Q: What does vdW-DF-C09 give for Rb₃NbO₄ (I-42m) ((100) biaxial strain, ε = +4.5%)?
A: The mean electron effective mass is 0.57 m_e.

Q: What does DFT-PBEsol give for 2H-elemental silicon (+0.75% shear deformation between [11-20] and [0001]) (remark: doubtful: the gap is so narrow that the bands may be inverted)?
A: The mean electron effective mass is 0.27 m_e.
When unstrained Si (phase not stated) is measured, the electron mass is 0.19 m_e (lowest value of the anisotropic mass).